[DFT-r2SCAN] Ba₂GaO₃F (space group #129): O 2p PDOS per atom integrated over occupied states = 5.2, VBM-referenced center of mass of the occupied O 2p partial DOS = -1.77 eV, F 2p PDOS per atom integrated over occupied states = 5.8, VBM-referenced center of mass of the occupied F 2p partial DOS = -4.01 eV
[r2SCAN+rVV10] SrLa2SnO (space group P4/mmm): La 5d PDOS per atom integrated over occupied states = 2.1, band center ε_5d − EF of occupied La states = -2.17 eV, La 4f PDOS per atom integrated over occupied states = 0.2, band center ε_4f − EF of occupied La states = -2.41 eV, Sn 5s PDOS per atom integrated over occupied states = 1.4, band center ε_5s − EF of occupied Sn states = -7.42 eV
[r2SCAN+rVV10] SmHoNCl₃ (space group #12): Sm 5d PDOS per atom integrated over occupied states = 1.5, VBM-referenced center of mass of the occupied Sm 5d partial DOS = -2.80 eV, Ho 5d PDOS per atom integrated over occupied states = 1.6, VBM-referenced center of mass of the occupied Ho 5d partial DOS = -2.89 eV, N 2p PDOS per atom integrated over occupied states = 4.1, VBM-referenced center of mass of the occupied N 2p partial DOS = -1.11 eV
[DFT-r2SCAN] La₅CoAu₂ (space group #55): Au 5d PDOS per atom integrated over occupied states = 9.5, band center ε_5d − EF of occupied Au states = -4.96 eV
[DFT-r2SCAN] Pd₄PtBi (space group #12): Bi 6p PDOS per atom integrated over occupied states = 2.9, band center ε_6p − EF of occupied Bi states = -4.72 eV
[DFT-r2SCAN] ZrAgZn₁₀ (space group #47): Zr 4d PDOS per atom integrated over occupied states = 3.8, band center ε_4d − EF of occupied Zr states = -1.71 eV, Ag 4d PDOS per atom integrated over occupied states = 9.9, band center ε_4d − EF of occupied Ag states = -4.69 eV, Zn 3d PDOS per atom integrated over occupied states = 10, band center ε_3d − EF of occupied Zn states = -7.86 eV
[DFT-r2SCAN] Cr2B (space group I4/mcm): Cr 3d PDOS per atom integrated over occupied states = 5.1, band center ε_3d − EF of occupied Cr states = -2.49 eV, B 2p PDOS per atom integrated over occupied states = 2.6, band center ε_2p − EF of occupied B states = -4.46 eV
[DFT-r2SCAN] BiMg₂O₂(AsO₄) (space group #63): As 4p PDOS per atom integrated over occupied states = 1.2, VBM-referenced center of mass of the occupied As 4p partial DOS = -4.60 eV, O 2p PDOS per atom integrated over occupied states = 5.2, VBM-referenced center of mass of the occupied O 2p partial DOS = -2.10 eV
[DFT-r2SCAN] Sr₃Rh₄Zn₂ (space group #12): Rh 4d PDOS per atom integrated over occupied states = 8.7, band center ε_4d − EF of occupied Rh states = -1.99 eV, Zn 3d PDOS per atom integrated over occupied states = 10, band center ε_3d − EF of occupied Zn states = -7.08 eV
[r2SCAN+rVV10] Ba₃PAt₂ (space group #12): Ba 5p PDOS per atom integrated over occupied states = 5.9, band center ε_5p − EF of occupied Ba states = -14.86 eV, P 3p PDOS per atom integrated over occupied states = 5.0, band center ε_3p − EF of occupied P states = -2.34 eV, At 6p PDOS per atom integrated over occupied states = 5.7, band center ε_6p − EF of occupied At states = -5.17 eV
[r2SCAN+rVV10] Y8SbP3Te4 (space group R-3m): Y 4d PDOS per atom integrated over occupied states = 2.1, Sb 5s PDOS per atom integrated over occupied states = 1.4, band center ε_5s − EF of occupied Sb states = -9.97 eV, Sb 5p PDOS per atom integrated over occupied states = 3.8, band center ε_5p − EF of occupied Sb states = -2.98 eV, P 3p PDOS per atom integrated over occupied states = 4.0
[DFT-r2SCAN] CaZn₆Al (space group #123): Zn 3d PDOS per atom integrated over occupied states = 10, band center ε_3d − EF of occupied Zn states = -7.50 eV, Al 3p PDOS per atom integrated over occupied states = 3.6, band center ε_3p − EF of occupied Al states = -3.17 eV
[r2SCAN+U] Rb4Y3PuO8 (space group R-3m): Pu 5f PDOS per atom integrated over occupied states = 5.3, VBM-referenced center of mass of the occupied Pu 5f partial DOS = -0.64 eV, O 2p PDOS per atom integrated over occupied states = 5.0, VBM-referenced center of mass of the occupied O 2p partial DOS = -3.75 eV
[r2SCAN+U] RbK₂CeBr₆ (space group #14): Rb 4p PDOS per atom integrated over occupied states = 6.0, VBM-referenced center of mass of the occupied Rb 4p partial DOS = -10.36 eV, K 3p PDOS per atom integrated over occupied states = 6.0, VBM-referenced center of mass of the occupied K 3p partial DOS = -13.30 eV, Ce 5d PDOS per atom integrated over occupied states = 1.6, Ce 4f PDOS per atom integrated over occupied states = 1.2
[DFT-r2SCAN] Ag5Au5Zn2 (space group C2/m): Ag 4d PDOS per atom integrated over occupied states = 9.9, band center ε_4d − EF of occupied Ag states = -4.81 eV, Au 5d PDOS per atom integrated over occupied states = 9.8, band center ε_5d − EF of occupied Au states = -4.57 eV, Zn 3d PDOS per atom integrated over occupied states = 10, band center ε_3d − EF of occupied Zn states = -7.78 eV
[DFT-r2SCAN] NbFeRuIr (space group Pmmm): Ir 5d PDOS per atom integrated over occupied states = 7.9, band center ε_5d − EF of occupied Ir states = -3.41 eV
[DFT-r2SCAN] Y₂CoAl₄Ge₂ (space group #139): Ge 4s PDOS per atom integrated over occupied states = 1.3, band center ε_4s − EF of occupied Ge states = -8.89 eV, Ge 4p PDOS per atom integrated over occupied states = 3.0, band center ε_4p − EF of occupied Ge states = -3.00 eV
[DFT-r2SCAN] ScCuZn (space group #38): Sc 3d PDOS per atom integrated over occupied states = 2.0, band center ε_3d − EF of occupied Sc states = -1.72 eV, Cu 3d PDOS per atom integrated over occupied states = 9.7, band center ε_3d − EF of occupied Cu states = -3.27 eV, Zn 3d PDOS per atom integrated over occupied states = 9.9, band center ε_3d − EF of occupied Zn states = -7.40 eV
[r2SCAN+rVV10] stannite Cu₂MnGeTe₄: Ge 4p PDOS per atom integrated over occupied states = 2.4, Te 5s PDOS per atom integrated over occupied states = 1.8, VBM-referenced center of mass of the occupied Te 5s partial DOS = -11.74 eV, Te 5p PDOS per atom integrated over occupied states = 4.6, VBM-referenced center of mass of the occupied Te 5p partial DOS = -3.29 eV
[DFT-r2SCAN] Ir3PdAl4 (space group P4/mmm): Ir 5d PDOS per atom integrated over occupied states = 8.2, band center ε_5d − EF of occupied Ir states = -3.95 eV, Pd 4d PDOS per atom integrated over occupied states = 9.3, band center ε_4d − EF of occupied Pd states = -4.60 eV, Al 3p PDOS per atom integrated over occupied states = 2.1, band center ε_3p − EF of occupied Al states = -5.41 eV
[r2SCAN+rVV10] EuBr₃·6H₂O (space group #13): Eu 5d PDOS per atom integrated over occupied states = 1.1, VBM-referenced center of mass of the occupied Eu 5d partial DOS = -3.01 eV, Eu 4f PDOS per atom integrated over occupied states = 6.2, VBM-referenced center of mass of the occupied Eu 4f partial DOS = -1.09 eV, O 2p PDOS per atom integrated over occupied states = 4.9, VBM-referenced center of mass of the occupied O 2p partial DOS = -4.15 eV
[DFT-r2SCAN] ScNi₈In₃ (space group #156): Sc 3d PDOS per atom integrated over occupied states = 2.0, band center ε_3d − EF of occupied Sc states = -2.39 eV, Ni 3d PDOS per atom integrated over occupied states = 8.9, band center ε_3d − EF of occupied Ni states = -1.89 eV, In 5s PDOS per atom integrated over occupied states = 1.2, band center ε_5s − EF of occupied In states = -6.63 eV
[r2SCAN+rVV10] C₁₂H₈Br₂CoN₄ (space group #58): Co 3d PDOS per atom integrated over occupied states = 7.3, VBM-referenced center of mass of the occupied Co 3d partial DOS = -2.02 eV, C 2p PDOS per atom integrated over occupied states = 2.6, VBM-referenced center of mass of the occupied C 2p partial DOS = -5.76 eV, N 2p PDOS per atom integrated over occupied states = 3.4, VBM-referenced center of mass of the occupied N 2p partial DOS = -4.38 eV
[DFT-r2SCAN] Mg₆ZnIn₅ (space group #10): Zn 3d PDOS per atom integrated over occupied states = 10, band center ε_3d − EF of occupied Zn states = -7.44 eV, In 5s PDOS per atom integrated over occupied states = 1.5, band center ε_5s − EF of occupied In states = -5.50 eV, In 5p PDOS per atom integrated over occupied states = 2.9, band center ε_5p − EF of occupied In states = -2.99 eV
[r2SCAN+rVV10] AlTa₄Te₈ (space group #216): Al 3p PDOS per atom integrated over occupied states = 1.8, Ta 5d PDOS per atom integrated over occupied states = 4.0, band center ε_5d − EF of occupied Ta states = -2.63 eV, Te 5s PDOS per atom integrated over occupied states = 1.7, band center ε_5s − EF of occupied Te states = -11.89 eV, Te 5p PDOS per atom integrated over occupied states = 4.3
[DFT-r2SCAN] La₂AlGe (space group #38): Ge 4s PDOS per atom integrated over occupied states = 1.3, band center ε_4s − EF of occupied Ge states = -8.38 eV, Ge 4p PDOS per atom integrated over occupied states = 3.0, band center ε_4p − EF of occupied Ge states = -2.15 eV
[r2SCAN+rVV10] TaNi₂Se₆ (space group #12): Ni 3d PDOS per atom integrated over occupied states = 8.6, band center ε_3d − EF of occupied Ni states = -3.03 eV, Ta 5d PDOS per atom integrated over occupied states = 3.7, Se 4p PDOS per atom integrated over occupied states = 4.4, band center ε_4p − EF of occupied Se states = -3.63 eV
[r2SCAN+U] MgZn2Cr3O8 (space group R-3m): Zn 3d PDOS per atom integrated over occupied states = 9.9, band center ε_3d − EF of occupied Zn states = -5.19 eV, Cr 3d PDOS per atom integrated over occupied states = 4.0, band center ε_3d − EF of occupied Cr states = -2.61 eV, O 2p PDOS per atom integrated over occupied states = 5.1, band center ε_2p − EF of occupied O states = -3.67 eV
[DFT-r2SCAN] Na₂TlInF₆ (space group #146): Tl 6s PDOS per atom integrated over occupied states = 1.8, VBM-referenced center of mass of the occupied Tl 6s partial DOS = -1.83 eV, Tl 6p PDOS per atom integrated over occupied states = 0.4, VBM-referenced center of mass of the occupied Tl 6p partial DOS = -2.77 eV, In 5s PDOS per atom integrated over occupied states = 0.4, VBM-referenced center of mass of the occupied In 5s partial DOS = -5.16 eV
[DFT-r2SCAN] CeReH₉ (space group #194): H 1s PDOS per atom integrated over occupied states = 1.1, band center ε_1s − EF of occupied H states = -6.19 eV
[DFT-r2SCAN] Mg2ZrZn6 (space group P6/mmm): Zr 4d PDOS per atom integrated over occupied states = 3.8, band center ε_4d − EF of occupied Zr states = -1.76 eV, Zn 3d PDOS per atom integrated over occupied states = 10, band center ε_3d − EF of occupied Zn states = -7.53 eV
[r2SCAN+U] InGa₂MoO₆ (space group #15): In 5s PDOS per atom integrated over occupied states = 0.5, VBM-referenced center of mass of the occupied In 5s partial DOS = -6.39 eV, In 5p PDOS per atom integrated over occupied states = 0.7, VBM-referenced center of mass of the occupied In 5p partial DOS = -4.84 eV, Ga 4s PDOS per atom integrated over occupied states = 0.5, VBM-referenced center of mass of the occupied Ga 4s partial DOS = -7.08 eV